First-principles data

HSE06 with spin–orbit coupling run on YSc3S6 [P2_1/m], mobile holes (h⁺) finished: S at carrier concentration 1e+21 cm⁻³ and T = 300 K = 9 uV/K
HSE06 with spin–orbit coupling run on lithium orthogermanate (Li4GeO4) [Cmcm], mobile holes (h⁺) finished: S at carrier concentration 1e+18 cm⁻³ and T = 300 K = 651 uV/K, S at carrier concentration 1e+19 cm⁻³ and T = 300 K = 454 uV/K, S at carrier concentration 1e+20 cm⁻³ and T = 300 K = 270 uV/K, S at carrier concentration 1e+21 cm⁻³ and T = 300 K = 151 uV/K
r2SCAN with spin–orbit coupling run on ordered Bi2Te1.5S1.5 [R3m], mobile holes (h⁺) (remark: The undoped crystal's own electrons and holes change the coefficient by 10 μV/K or more up to 10¹⁹ per cm³ at 300 K, up to 10²⁰ at 600 K and up to 10²⁰ at 900 K, and the second set's often at heavier doping and lower temperature too. Those values, of which some even have their sign reversed, hang on the gap, and on giving electrons and holes the same relaxation time. r2SCAN usually makes a gap too narrow. HSE06 gives these bands a gap of 0.03 eV) finished: S at carrier concentration 1e+21 cm⁻³ and T = 300 K = 39 uV/K
HSE06 with spin–orbit coupling run on Ga2TeS2 [I4_1md], mobile electrons finished: S at carrier concentration 1e+18 cm⁻³ and T = 300 K = -505 uV/K, S at carrier concentration 1e+19 cm⁻³ and T = 300 K = -310 uV/K, S at carrier concentration 1e+20 cm⁻³ and T = 300 K = -140 uV/K, S at carrier concentration 1e+21 cm⁻³ and T = 300 K = -47 uV/K
HSE06 with spin–orbit coupling run on elpasolite cesium sodium lanthanum chloride [Fm-3m], mobile electrons finished: S at carrier concentration 1e+18 cm⁻³ and T = 300 K = -616 uV/K, S at carrier concentration 1e+19 cm⁻³ and T = 300 K = -418 uV/K, S at carrier concentration 1e+20 cm⁻³ and T = 300 K = -230 uV/K, S at carrier concentration 1e+21 cm⁻³ and T = 300 K = -91 uV/K
HSE06 with spin–orbit coupling run on Rb2Au3Tl [Pmma], mobile holes (h⁺) finished: S at carrier concentration 1e+19 cm⁻³ and T = 300 K = -4 uV/K, S at carrier concentration 1e+21 cm⁻³ and T = 300 K = 3 uV/K
HSE06 with spin–orbit coupling run on K2ZnCr4O14·2H2O [P-1], mobile holes (h⁺) (remark: The holes are so heavy that they may hop rather than move in bands, which the calculation assumes) finished: S at carrier concentration 1e+18 cm⁻³ and T = 300 K = 721 uV/K, S at carrier concentration 1e+19 cm⁻³ and T = 300 K = 523 uV/K, S at carrier concentration 1e+20 cm⁻³ and T = 300 K = 326 uV/K, S at carrier concentration 1e+21 cm⁻³ and T = 300 K = 139 uV/K
HSE06 with spin–orbit coupling run on cubic perovskite AgZnF3, mobile holes (h⁺) finished: S at carrier concentration 1e+18 cm⁻³ and T = 300 K = 825 uV/K, S at carrier concentration 1e+19 cm⁻³ and T = 300 K = 627 uV/K, S at carrier concentration 1e+20 cm⁻³ and T = 300 K = 429 uV/K, S at carrier concentration 1e+21 cm⁻³ and T = 300 K = 235 uV/K
HSE06 with spin–orbit coupling run on dilithium 4,4'-biphenyldicarboxylate (C14H8Li2O4), mobile electrons finished: S at carrier concentration 1e+21 cm⁻³ and T = 300 K = -93 uV/K
HSE06 with spin–orbit coupling run on Ga2TeSe4 [I4/m], mobile holes (h⁺) finished: S at carrier concentration 1e+18 cm⁻³ and T = 300 K = 587 uV/K, S at carrier concentration 1e+19 cm⁻³ and T = 300 K = 390 uV/K, S at carrier concentration 1e+20 cm⁻³ and T = 300 K = 202 uV/K, S at carrier concentration 1e+21 cm⁻³ and T = 300 K = 88 uV/K
r2SCAN with spin–orbit coupling run on diindium pentatelluride(I), mobile electrons (remark: The undoped crystal's own electrons and holes change the coefficient by 10 μV/K or more up to 10¹⁸ per cm³ at 900 K, and the second set's often at heavier doping and lower temperature too. Those values hang on the gap, and on giving electrons and holes the same relaxation time. r2SCAN usually makes a gap too narrow. HSE06 gives these bands a gap of 1.22 eV) finished: S at carrier concentration 1e+21 cm⁻³ and T = 300 K = -19 uV/K
r2SCAN with spin–orbit coupling run on ZnS [P3m1], holes finished: S at carrier concentration 1e+18 cm⁻³ and T = 300 K = 559 uV/K, S at carrier concentration 1e+19 cm⁻³ and T = 300 K = 364 uV/K, S at carrier concentration 1e+20 cm⁻³ and T = 300 K = 187 uV/K, S at carrier concentration 1e+21 cm⁻³ and T = 300 K = 62 uV/K
HSE06 with spin–orbit coupling run on ordered Mg0.9375Zn0.0625O [P4/mmm], mobile holes (h⁺) finished: S at carrier concentration 1e+18 cm⁻³ and T = 300 K = 686 uV/K, S at carrier concentration 1e+19 cm⁻³ and T = 300 K = 488 uV/K, S at carrier concentration 1e+20 cm⁻³ and T = 300 K = 294 uV/K, S at carrier concentration 1e+21 cm⁻³ and T = 300 K = 135 uV/K
HSE06 with spin–orbit coupling run on 3R-calcium digermanide [R-3m], mobile holes (h⁺) finished: S at carrier concentration 1e+18 cm⁻³ and T = 300 K = -23 uV/K, S at carrier concentration 1e+19 cm⁻³ and T = 300 K = -23 uV/K, S at carrier concentration 1e+20 cm⁻³ and T = 300 K = -22 uV/K, S at carrier concentration 1e+21 cm⁻³ and T = 300 K = 8 uV/K
r2SCAN with spin–orbit coupling run on Sr5Nb4O15 [P-3c1], mobile holes (h⁺) (remark: The holes are so heavy that they may hop rather than move in bands, which the calculation assumes) finished: S at carrier concentration 1e+18 cm⁻³ and T = 300 K = 776 uV/K, S at carrier concentration 1e+19 cm⁻³ and T = 300 K = 578 uV/K, S at carrier concentration 1e+20 cm⁻³ and T = 300 K = 379 uV/K, S at carrier concentration 1e+21 cm⁻³ and T = 300 K = 179 uV/K
r2SCAN with spin–orbit coupling run on rubidium graphite (RbC8) [Fddd], mobile holes (h⁺) (remark: The undoped crystal's own electrons and holes change the coefficient by 10 μV/K or more up to 10²¹ per cm³ at 300 K, up to 10²¹ at 600 K and up to 10²¹ at 900 K, and the second set's often at heavier doping and lower temperature too. Those values, of which some even have their sign reversed, hang on the overlap, and on giving electrons and holes the same relaxation time. r2SCAN can close a real gap. HSE06 gives these bands no gap) finished: S at carrier concentration 1e+18 cm⁻³ and T = 300 K = -7 uV/K, S at carrier concentration 1e+19 cm⁻³ and T = 300 K = -7 uV/K, S at carrier concentration 1e+20 cm⁻³ and T = 300 K = -7 uV/K
HSE06 with spin–orbit coupling run on Sr(BrO3)2·H2O [C2/c], mobile holes (h⁺) (remark: The holes are so heavy that they may hop rather than move in bands, which the calculation assumes) finished: S at carrier concentration 1e+18 cm⁻³ and T = 300 K = 772 uV/K, S at carrier concentration 1e+19 cm⁻³ and T = 300 K = 573 uV/K, S at carrier concentration 1e+20 cm⁻³ and T = 300 K = 375 uV/K, S at carrier concentration 1e+21 cm⁻³ and T = 300 K = 178 uV/K
HSE06 with spin–orbit coupling run on epsilon-indium monoselenide [P-6m2], mobile holes (h⁺) finished: S at carrier concentration 1e+21 cm⁻³ and T = 300 K = 24 uV/K
r2SCAN with spin–orbit coupling run on Rb3CuO2 [P21/c], electrons finished: S at carrier concentration 1e+21 cm⁻³ and T = 300 K = -22 uV/K
HSE06 with spin–orbit coupling run on Ca2YBiO6 [R3], mobile holes (h⁺) (remark: The holes are so heavy that they may hop rather than move in bands, which the calculation assumes) finished: S at carrier concentration 1e+18 cm⁻³ and T = 300 K = 824 uV/K, S at carrier concentration 1e+19 cm⁻³ and T = 300 K = 625 uV/K, S at carrier concentration 1e+20 cm⁻³ and T = 300 K = 427 uV/K, S at carrier concentration 1e+21 cm⁻³ and T = 300 K = 229 uV/K
r2SCAN with spin–orbit coupling run on YAg2ScO4 [P-3m1], mobile electrons finished: S at carrier concentration 1e+21 cm⁻³ and T = 300 K = -29 uV/K
r2SCAN with spin–orbit coupling run on LaGaOS2 [Pbcm], electrons finished: S at carrier concentration 1e+21 cm⁻³ and T = 300 K = -26 uV/K
r2SCAN with spin–orbit coupling run on 33R-silicon carbide [R3m], mobile electrons finished: S at carrier concentration 1e+18 cm⁻³ and T = 300 K = -511 uV/K, S at carrier concentration 1e+19 cm⁻³ and T = 300 K = -315 uV/K, S at carrier concentration 1e+20 cm⁻³ and T = 300 K = -137 uV/K
r2SCAN with spin–orbit coupling run on B2S3 [P21/c], electrons finished: S at carrier concentration 1e+18 cm⁻³ and T = 300 K = -513 uV/K, S at carrier concentration 1e+19 cm⁻³ and T = 300 K = -316 uV/K, S at carrier concentration 1e+20 cm⁻³ and T = 300 K = -133 uV/K, S at carrier concentration 1e+21 cm⁻³ and T = 300 K = -20 uV/K